Task: estimate the RPBE result for moly disilicide (#139) (C11b structure, (110)[1-11] shear, all other stress components relaxed) (remark: not checked against measurements).
Answer: engineering shear strain at the peak stress 24.5 %

Q: What does RPBE give for nickel monoaluminide (#221) ((112)[-1-11] shear loading, all other σ$_{ij}$ = 0) (remark: not checked against measurements)?
A: The engineering shear strain at the peak stress is 38.5 %.

Q: What does RPBE give for RuAl (Pm-3m) (in shear on (001) along [100], other stresses relaxed) (remark: not checked against measurements; in r2SCAN an instability sets in before the peak)?
A: The engineering shear strain at the peak stress is 28 %.

Task: estimate the DFT-PBEsol result for elemental iron (#229) ((110)[1-11] shear loading, all other σ$_{ij}$ = 0) (remark: not checked against measurements; functionals differ widely for this metal).
Answer: engineering shear strain at the peak stress 17.5 %